First-principles data

Crystal & Space group & System & Method & Wavenumber of the lowest-lying optical phonon at the Brillouin zone centre (negative if imaginary) [cm⁻¹] \\
\hline
Ge$_{9}$Si & I-4m2 & - & Tersoff (force field) & 81.54 \\
HfSnS$_{4}$ & Pc & - & SevenNet-l3i5 (machine-learned potential) & 46.46 \\
γ-indium(II) selenide & R3m & at 3 gigapascals & PBE+D3(BJ) & 40.69 \\
wurtzite cadmium(II) telluride & P6$_{3}$mc & - & DFT (LDA) & 27.66 \\
WMoS$_{2}$Se$_{2}$ & P-6m2 & at 2 gigapascals & GFN1-xTB (tight binding) & 30.72 \\
LiPdSn2 & Fm-3m & - & WC & 85.57 \\
K$_{2}$NiO$_{2}$ & I4/mmm & - & PET-OMat-S (machine-learned potential) & 89.27 \\
In$_{2}$GaAlSb$_{4}$ & R3m & - & PET-MAD-S 1.6 (machine-learned potential) & 30.68 \\
HfZrN$_{2}$ & P-6m2 & - & SevenNet-l3i5 (machine-learned potential) & 147.7 \\
aluminum chloride & - & two-dimensional structure, -1% equibiaxial in-plane strain & DFT (r2SCAN) & 118.5 \\
CdHgS2 & P-4m2 & -2.25% biaxial strain in the (001) plane & DFT (r2SCAN) & 24.62 \\
Zn$_{3}$SeTe$_{2}$ & P3m1 & - & DFT (PBE) & 42.21 \\
zinc metasilicate (ZnSiO$_{3}$) & Imm2 & - & SevenNet-l3i5+D3(BJ) (machine-learned potential) & 94.29 \\
SnPtS$_{2}$Se$_{2}$ & Pm & - & MACE-MPA-0+D3(BJ) (machine-learned potential) & 27.14 \\
InGaSTe$_{2}$ & - & 2D sheet, at the lattice parameters of InSbSTe$_{2}$ & DFT (PBEsol) & -72.21 \\
ZrWSe$_{2}$Te$_{2}$ & P2/m & - & DFT (PBEsol) & 72.72 \\